When an interstitial Ru atom in zincblende AlAs (in the energetically most favorable arrangement on its migration route) is calculated with HSE (remark: not checked against measurements), the elastic dipole P at charge 0, with P$_{ij}$ = P δ$_{ij}$ (positive for expansion of the host) is 2.6 eV.